| Compound | Space group | Case | Functional | Remark | Result | lab value |
|---|---|---|---|---|---|---|
| HfNbZn₂ | P4/mmm | titanium at the hafnium position (Ti_Hf), on 1 of 8 sublattice sites | PET-OMat-S (machine-learned potential) | - | substitution energy -0.02 eV | - |
| (100) CaGeSr surface | P4/nmm | d_slab = 12.2 Å | PBEsol+D3(BJ) | - | ionization energy 2.87 eV | - |
| Mo₂Ta₃ | R3̄m | - | r²SCAN | - | lattice constant a 4.529 Å; lattice constant c 14.29 Å | - |
| InSnBi | I4mm | (100) surface, 3.6 Å film | r²SCAN | - | surface energy 0.32 J/m² | - |
| CrRh7 | Fm-3m | neutral Cr vacancy, 32-atom cell | r²SCAN | - | density of states within about 0.4 eV of the Fermi level 1.111 states/eV per atom; spin polarisation near the Fermi level 16.09 %; largest spin moment on one atom 2.889 μB | - |
| anorpiment (As2S3) | P-1 | Si substituting for As (site 1 of 4), 1 in 16 | evGW@r2SCAN | - | theoretical widest gap near the Fermi level 1.943 eV; theoretical gap between filled and empty levels 1.943 eV | undoped As2S3 (amorphous): optical gap 2.22 eV |
| silver thioarsenate | Pmn2₁ | gallium at the arsenic position (Ga_As), on 1 of 4 sublattice sites | r²SCAN | - | lattice constant a 7.794 Å; lattice constant b 6.945 Å; lattice constant c 6.655 Å; mean distance from the doped site to its 4 nearest neighbours 2.269 Å; change in volume per atom -0.419 % | - |
| scheelite-type barium tungstate | I4₁/a | rubidium at the barium position (Rb_Ba), on 1 of 4 sublattice sites | r²SCAN | - | lattice constant a 5.694 Å; lattice constant c 12.66 Å; mean distance from the doped site to its 8 nearest neighbours 2.864 Å; change in volume per atom 1.585 % | - |
| PbS₂SeSn₂ | Cmc2₁ | - | MS0 | - | theoretical smallest direct gap 0.948 eV | - |
| Cr₄Ga | I4/m | vanadium at the chromium position, with 12.5% vanadium | mBEEF | doubtful: the average over energy may be far from the value at the Fermi level itself, and can even change the other way | density of states within about 0.4 eV of the Fermi level 0.705 states/eV per atom | - |
| ordered NbAs₀.₃₇₅P₀.₆₂₅ | Cmm2 | - | HSE12s | - | density of states within about 0.4 eV of the Fermi level 0.170 states/eV per atom | - |
| (010) CuMnSrTe₃ surface | P2₁/m | d_slab = 8.3 Å | optPBE-vdW | - | work function 4.50 eV | - |
| (110) FeGaIrTi surface | F4̄3m | d_slab = 4.2 Å | PBEsol | - | work function 4.38 eV | - |
| C₃Ga₂Hf₅ | C2/m | neutral carbon vacancy (V_C) (site 1 of 2), 30-atom supercell, elemental reference states | PBEsol | - | formation energy 3.36 eV | - |
| post-perovskite magnesium metagermanate | - | zinc at the germanium position (Zn_Ge), on 1 of 6 sublattice sites | HLE17 | - | net spin moment of the cell 2.004 μB; largest spin moment on one atom 0.350 μB | - |
| (100) Ag₂Bi₂Sr surface | P4/nmm | d_slab = 9.5 Å | SG4 | - | work function 3.73 eV | - |